1. RbAgAu$_{6}$S$_{4}$ (Cm), [010] axis strained uniaxially by +1%: PET-OMat-S (machine-learned potential) average volume per atom 27.6 Å³/atom